{"compound": "silicon carbide (SiC)", "space_group": "P6_3mc", "system": "nickel interstitial at the 90-degree Si-core basal-plane Shockley partial, 4H polytype, Burgers vector 1/3⟨1-100⟩, line along ⟨11-20⟩, glide plane (0001), core structure: glide set, with the single-period reconstruction, one defect per 12.3 Å of line", "method": "r2SCAN", "remark": "not checked against measurements", "ε(+2/+1) − E_VBM,bulk at the core [eV]": 0.76, "ε(+1/0) − E_VBM,bulk at the core [eV]": 0.88, "ε(0/-1) − E_VBM,bulk at the core [eV]": 1.78, "(+1/0) transition level above the bulk valence band maximum for the defect in bulk material [eV]": 0.23}